{"formula": "SnPb3Se2Te2", "sg": "#12", "case": "(100) surface, 7.2 Å thick", "xc": "PBE", "E_vac − E_CBM [eV]": 3.88}